Simulation summary

formula  symmetry  case  functional  result  lab value
SnSi₂O₆  C222, no. 21  -  LDA  cell volume per atom 15.5 Å³/atom  -
GaAs  -  shear strain of +2.25% between the [110] and [001] directions  r2SCAN+D3(BJ)  calculated energy gap 0.97 eV  unstrained GaAs (zincblende, F-43m): band gap = 1.43 eV
ZnTe  F-43m  +1.5% biaxial strain in the (001) plane  bond-order (force field)  total energy per atom referenced to zero strain 2.400 meV/atom; mean in-plane stress (negative in compression) 0.903 GPa  -
PbCsFBr₂  P4/mmm, no. 123  -  rev-vdW-DF2  conduction-band effective mass 0.25 m_e  -